First-principles data

compound	space group	case	method	remark	result	experiment
trigonal Co5Ag6Cu	P3m1	(10-10) in-plane biaxial strain of -3.6%, no out-of-plane cell relaxation	r2SCAN meta-GGA	-	calculated band gap 0.0 eV	-
tetragonal Sr2BiNbS6	P4/mmm	-	GGA-PBEsol	-	average DOS within approximately ±0.2 eV of the Fermi level 0.150 states/eV per atom	-
trigonal Ag5InPO6	P312	-	MACE-MPA-0 (machine-learned potential)	-	compression modulus 131 GPa	-
rhombohedral PtHg2GaPb2	R-3m	+1.5% shear, axes [0001] and [11-20]	GGA-PBE	-	average DOS within approximately ±0.2 eV of the Fermi level 0.380 states/eV per atom; energy relative to the unstrained structure 0.238 meV atom⁻¹; stress in shear 0.199 GPa	-
cubic PbHfO3	-	starting symmetry: Pmmm	rSCAN	-	ΔEf -2.8 eV atom⁻¹	-
karrooite (MgTi2O5)	Cmcm	-	LDA+U	-	calculated band gap 3.4 eV	band gap 3.4 eV (pseudobrookite)
rhombohedral Cu3Co3O8	R-3m	-	MS2	-	average DOS within approximately ±0.4 eV of the Fermi level 0.294 states/eV per atom; degree of spin polarisation around EF 36.56 %; largest local spin magnetic moment μ_spin 2.101 μB	-
hexagonal Be2ScN2Cl	P-6m2	-	GGA-PBE	doubtful: the gap is so narrow that the bands may be inverted	electron band mass 1.17 m₀	-
tetragonal PbHgS2	I4/mcm	-	r2SCAN meta-GGA	-	cell volume per atom 23 A^3/atom	-
orthorhombic WMo2ReSe8	Pmm2	biaxial ε∥ = -1%, (010) plane	PBE+D3(BJ)	-	maximum first-shell bond length around tungsten 2.524 Å; strain perpendicular to the (010) plane 0.490 %	-
orthorhombic MnPtNi2	Pmmm	-	GGA-PBEsol	not the ground state	cell volume per atom 12 A^3/atom	-
MnCl2	P-3m1	on the lattice of TiCl2	HSEsol	-	calculated band gap 3.5 eV	-